LiWN2H3 (P-6m2) was studied in DFT-HSE06, where its theoretical Eg^dir equals 2.73 eV.

TlBi(IO3)4 (P2_12_12) was studied in DFT-r2SCAN, where its electronic dielectric constant equals 4.76.

Within isotropic Eliashberg theory in PBEsol, Li2PdH3 (Immm) is found to have a Tc (isotropic Migdal–Eliashberg) of 11.3 K.

PbB2O3F2 (P31m) was studied in DFT-r2SCAN, where its mass density equals 6.24 g cm⁻³, its energy relative to competing phases equals -24 meV atom⁻¹ and its atomization energy per atom equals 5.78 eV/atom.

LiCaTeI (P4/mmm) was studied in r2SCAN+rVV10 with independent particles and HSE06's gap, at long wavelengths, where its long-wavelength birefringence in the independent-particle approximation equals 0.058 and its static refractive index in the independent-particle approximation equals 2.21.

BaIn2Te4 (I-4) was studied in DFT-HSE06, where its theoretical Eg^dir equals 2.05 eV.

Li2ZnO2 (P-4m2) was studied in r2SCAN+D4, where its mean atomic volume equals 9.3 Å3/atom.

Within DFT-r2SCAN, EuWB4 (Cmmm) is found to have a maximum magnetic moment on an individual atom of 6.39 Bohr magnetons, a magnetisation μ0M of 1.08 T, an absolute spin polarisation at the Fermi level of 72 % and a ferromagnetic stabilization energy relative to the lowest competing magnetic order of 17 meV per magnetic atom.

BaOs2B2 (I4/mmm) was studied in r2SCAN+rVV10, where its width of the photon-energy interval showing hyperbolic behaviour equals 0.75 eV, its C* equals 2, its L* equals 65, its CIELAB red–green component equals -1, its colour coordinate b* equals 2 and its plasma energy (minimum over polarisation directions) equals 0.96 eV.

CaMg3Ni2H8 (C2/c) was studied in r2SCAN+rVV10, without spin-orbit coupling, averaged at 300 K, where its ⟨mh*⟩ equals 1.45 m_e.

silver iodide (Cmcm) was studied in DFT-HSE06, where its theoretical Eg^dir equals 1.97 eV. When AgI (wurtzite, P63mc) is measured, the band gap is 2.8 eV (300 K).

Lu3YMg2B4 (P-3m1) was studied in DFT-r2SCAN, where its mean atomic volume equals 17.3 Å3/atom.

Within r2SCAN+rVV10, ZrV2O6F2 (C2/m) (remark: without LO-TO splitting) is found to have a highest-frequency Γ mode without LO–TO splitting of 1017 cm⁻¹.

Within DFT-r2SCAN, Ca2BN2I (R-3m) is found to have a theoretical bandgap energy of 3.23 eV.

KPaO3 (P4/mbm) was studied in DFT-HSE06, where its theoretical Eg^dir equals 5.23 eV.

Within DFT-r2SCAN, LiCaCd (Pnma) is found to have a net magnetic moment μ of 0.00 μB/atom.

Within DFT-r2SCAN, Ba3Te2O9 (P6_3/mmc) is found to have a mass density of 5.90 g cm⁻³, an energy relative to competing phases of 54 meV atom⁻¹ and an atomization energy per atom of 4.69 eV/atom.

Within anisotropic Eliashberg theory in PBEsol, NaAg2 (Fd-3m) is found to have a superconducting critical temperature Tc (anisotropic Migdal–Eliashberg) of 0.0 K.

K2TlAlTe4 (I-42m) was studied in DFT-PBEsol, where its mean atomic volume equals 32.6 Å3/atom.

NaNiTe (P4/nmm) was studied in r2SCAN+rVV10, where its mass density equals 5.57 g cm⁻³, its atomization energy per atom equals 3.31 eV/atom and its electronic density of states at the Fermi level N(EF) equals 0.16 per eV per atom.

BiBF6 (Cm) was studied in a learned potential, which relaxed it where DFT didn't, where its MLIP-optimized volume equals 14.42 Å3/atom, its formation energy of the structure optimised solely with a machine-learnt potential equals -2.687 eV/atom and its MLIP E_hull (MLIP-relaxed structure) equals 32 meV atom⁻¹.

NaCdSb3 (Cmc2_1) was studied in r2SCAN+rVV10, where its mean atomic volume equals 30.8 Å3/atom.

Pb2BiO2 (P2_1/c) was studied in DFT-HSE06, where its theoretical Eg^dir equals 1.06 eV.

L12 TiCo3 (Pm-3m) was studied in DFT-PBE, where its mass density equals 7.96 g cm⁻³, its energy relative to competing phases equals -23 meV atom⁻¹, its atomization energy per atom equals 5.35 eV/atom and its electronic density of states at the Fermi level N(EF) equals 1.09 per eV per atom.